## Pd3Al [I4/mcm], neutral Al vacancy, 32-atom cell, Al-rich
PET-MAD-S 1.6 (machine-learned potential) results
formation energy: 3.58 eV

## Pt5Ag6 [Cm], neutral point defect Vac(Ag) (site 6 of 6), 33-atom cell, Ag-rich
HSE06 results
remark: doubtful: it includes the strain energy of another functional's geometry
formation energy: 0.83 eV

## LaCoAs2 [I4/mmm], neutral point defect Vac(As) (4-fold site), 32-atom cell, from the pure elements
r2SCAN results
remark: doubtful: the cells may differ in a second way, such as a distortion that only some of them made, so their differences needn't come from the stated change
formation energy: 3.36 eV

## BaCuN [P4_2/mmc], neutral point defect Vac(Cu), 24-atom cell, from the pure elements
HSE06 results
remark: doubtful: it includes the strain energy of another functional's geometry
formation energy: 1.75 eV

## HfTiN2 [R3m], neutral point defect Vac(N) (next to 3 Hf and 1 Ti), 28-atom cell, from the pure elements
HSE06 results
remark: doubtful: it includes the strain energy of another functional's geometry
formation energy: 3.38 eV

## Mo8P5 [Pm], neutral point defect Vac(Mo) (site 3 of 8), 26-atom cell, Mo-rich
r²SCAN+SOC results
remark: doubtful: it includes the strain energy of another functional's geometry
formation energy: 1.62 eV

## In6GaSb7 [P1], neutral In vacancy (site 4 of 6), 28-atom cell, from the pure elements
PET-MAD-S 1.6 (machine-learned potential) results
formation energy: 2.68 eV

## Sr3Bi2S4Te2 [R-3m], neutral Bi-on-Te antisite, 33-atom cell, from the pure elements
rev-vdW-DF2 results
remark: doubtful: it includes the strain energy of another functional's geometry
formation energy: 1.27 eV

## GaAl6P6As [R3m], neutral F interstitial, 42-atom cell, from the pure elements
HSE06 results
remark: doubtful: it includes the strain energy of another functional's geometry
formation energy: -1.58 eV

## Y3CuO [Cmcm], neutral point defect Vac(O), 30-atom cell, from the pure elements
HSE06 results
remark: doubtful: it includes the strain energy of another functional's geometry
formation energy: 6.20 eV

## Ga4BAs5 [R3m], neutral point defect Ga(B), 70-atom cell, from the pure elements
PET-OMat-S (machine-learned potential) results
formation energy: -2.20 eV

## SrPd2Zn [C2/m], neutral point defect Vac(Zn) (site 2 of 2), 36-atom cell, from the pure elements
PET-OMAD-S (machine-learned potential) results
formation energy: 1.57 eV